A two-dimensional (2D) nanosheet of Ga$_2$BiSbSe$_3$Te$_3$ was studied in GGA-PBEsol, where its mean distance to the closest neighbouring atom equals 2.608 Å, its z$_{max}$ − z$_{min}$ of the atomic positions equals 7.986 Å, its lattice parameter a equals 3.989 Å, its unit-cell edge length b equals 6.745 Å and its Ga-site bond distance averaged over the first neighbor shell equals 2.852 Å.